DFT results

At the r2SCAN meta-GGA level, VCrGa intermetallic (I4mm, no. 107) shows a per-atom electron population of the occupied V(3d) states of 3.9, a centroid of the occupied V 3d PDOS (E_VBM = 0) of -1.83 eV, a per-atom electron population of the occupied Cr(3d) states of 5.2, a centroid of the occupied Cr 3d PDOS (E_VBM = 0) of -2.13 eV, a per-atom electron population of the occupied Ga(4s) states of 1.1 and a centroid of the occupied Ga 4s PDOS (E_VBM = 0) of -7.31 eV. At the r2SCAN meta-GGA level, lanthanum sulfate (R-3c, no. 167) shows a per-atom electron population of the occupied O(2p) states of 4.8 and a centroid of the occupied O 2p PDOS (E_VBM = 0) of -2.44 eV. At the r2SCAN meta-GGA level, Nd2Zn5Sn intermetallic (Cmcm, no. 63) shows a per-atom electron population of the occupied Sn(5p) states of 3.5 and a normalized first moment of the occupied Sn 5p projected density of states about E_F of -2.21 eV. According to r2SCAN meta-GGA, La2Au intermetallic (I4/mcm, no. 140) has a per-atom electron population of the occupied La(5d) states of 2.2, a normalized first moment of the occupied La 5d projected density of states about E_F of -1.33 eV, a per-atom electron population of the occupied La(4f) states of 0.1, a normalized first moment of the occupied La 4f projected density of states about E_F of -1.49 eV, a per-atom electron population of the occupied Au(5d) states of 9.5 and a normalized first moment of the occupied Au 5d projected density of states about E_F of -4.99 eV. According to r²SCAN+rVV10, C9H13AgBr2N4S (P-1, no. 2) has a per-atom electron population of the occupied Ag(4d) states of 9.9, a centroid of the occupied Ag 4d PDOS (E_VBM = 0) of -2.24 eV, a per-atom electron population of the occupied C(2p) states of 2.7, a centroid of the occupied C 2p PDOS (E_VBM = 0) of -6.35 eV, a per-atom electron population of the occupied N(2p) states of 2.9 and a centroid of the occupied N 2p PDOS (E_VBM = 0) of -6.74 eV. According to r2SCAN meta-GGA, CaCdSi2O6 (P-1, no. 2) has a per-atom electron population of the occupied Cd(4d) states of 9.9, a centroid of the occupied Cd 4d PDOS (E_VBM = 0) of -5.81 eV, a per-atom electron population of the occupied Si(3p) states of 0.9, a centroid of the occupied Si 3p PDOS (E_VBM = 0) of -4.19 eV, a per-atom electron population of the occupied O(2p) states of 5.2 and a centroid of the occupied O 2p PDOS (E_VBM = 0) of -2.43 eV. According to r2SCAN meta-GGA, cesium superoxide (C2/m, no. 12) has a per-atom electron population of the occupied Cs(5p) states of 5.9, a centroid of the occupied Cs 5p PDOS (E_VBM = 0) of -8.36 eV, a per-atom electron population of the occupied O(2p) states of 4.3 and a centroid of the occupied O 2p PDOS (E_VBM = 0) of -4.50 eV. At the r²SCAN+rVV10 level, the indium gallium sulfide InGa4S7 (Pmn21, no. 31) shows a per-atom electron population of the occupied In(5s) states of 1.3, a centroid of the occupied In 5s PDOS (E_VBM = 0) of -3.76 eV, a per-atom electron population of the occupied In(5p) states of 1.2, a per-atom electron population of the occupied Ga(4s) states of 0.9, a centroid of the occupied Ga 4s PDOS (E_VBM = 0) of -7.83 eV and a per-atom electron population of the occupied Ga(4p) states of 1.7. According to r²SCAN+rVV10, the cesium lanthanum scandium selenide Cs3La2ScSe6 (C2/m, no. 12) has a per-atom electron population of the occupied Se(4p) states of 4.9 and a centroid of the occupied Se 4p PDOS (E_VBM = 0) of -1.24 eV. At the r2SCAN meta-GGA level, YbGa2 intermetallic (P6/mmm, no. 191) shows a per-atom electron population of the occupied Yb(5d) states of 1.9, a normalized first moment of the occupied Yb 5d projected density of states about E_F of -3.47 eV, a per-atom electron population of the occupied Yb(4f) states of 13.7, a normalized first moment of the occupied Yb 4f projected density of states about E_F of -0.35 eV, a per-atom electron population of the occupied Ga(4s) states of 0.9 and a normalized first moment of the occupied Ga 4s projected density of states about E_F of -7.09 eV. According to r2SCAN meta-GGA, LaPd3Ge2 (C2/m) has a per-atom electron population of the occupied Ge(4s) states of 1.4, a normalized first moment of the occupied Ge 4s projected density of states about E_F of -8.89 eV, a per-atom electron population of the occupied Ge(4p) states of 2.8 and a normalized first moment of the occupied Ge 4p projected density of states about E_F of -3.25 eV. At the r2SCAN meta-GGA level, CaLa2MgCo intermetallic (P4/mmm, no. 123) shows a per-atom electron population of the occupied La(5d) states of 2.6, a normalized first moment of the occupied La 5d projected density of states about E_F of -1.58 eV, a per-atom electron population of the occupied La(4f) states of 0.2, a normalized first moment of the occupied La 4f projected density of states about E_F of -1.26 eV, a per-atom electron population of the occupied Co(3d) states of 8.0 and a normalized first moment of the occupied Co 3d projected density of states about E_F of -1.78 eV. At the r2SCAN meta-GGA level, the barium gallium titanium oxide Ba3Ga2TiO8 (P-3m1, no. 164) shows a per-atom electron population of the occupied Ba(5p) states of 5.9, a centroid of the occupied Ba 5p PDOS (E_VBM = 0) of -10.67 eV, a per-atom electron population of the occupied Ga(4s) states of 0.5, a centroid of the occupied Ga 4s PDOS (E_VBM = 0) of -5.54 eV, a per-atom electron population of the occupied Ga(4p) states of 0.8 and a centroid of the occupied Ga 4p PDOS (E_VBM = 0) of -3.12 eV. According to r2SCAN meta-GGA, lanthanum gallogermanate (P321, no. 150) has a per-atom electron population of the occupied Ga(4p) states of 0.8, a centroid of the occupied Ga 4p PDOS (E_VBM = 0) of -2.92 eV, a per-atom electron population of the occupied Ge(4s) states of 0.6, a centroid of the occupied Ge 4s PDOS (E_VBM = 0) of -6.89 eV, a per-atom electron population of the occupied Ge(4p) states of 0.9 and a centroid of the occupied Ge 4p PDOS (E_VBM = 0) of -3.78 eV. At the r²SCAN+U level, the copper manganese oxide CuMn4O8 (C2/m, no. 12) shows a per-atom electron population of the occupied Cu(3d) states of 9.2, a centroid of the occupied Cu 3d PDOS (E_VBM = 0) of -3.76 eV, a per-atom electron population of the occupied Mn(3d) states of 4.8, a centroid of the occupied Mn 3d PDOS (E_VBM = 0) of -4.29 eV, a per-atom electron population of the occupied O(2p) states of 5.0 and a centroid of the occupied O 2p PDOS (E_VBM = 0) of -3.78 eV. At the r2SCAN meta-GGA level, MnPtAl (P63/mmc) shows a per-atom electron population of the occupied Mn(3d) states of 5.5, a normalized first moment of the occupied Mn 3d projected density of states about E_F of -3.21 eV, a per-atom electron population of the occupied Pt(5d) states of 9.1, a normalized first moment of the occupied Pt 5d projected density of states about E_F of -4.08 eV, a per-atom electron population of the occupied Al(3p) states of 2.5 and a normalized first moment of the occupied Al 3p projected density of states about E_F of -3.96 eV.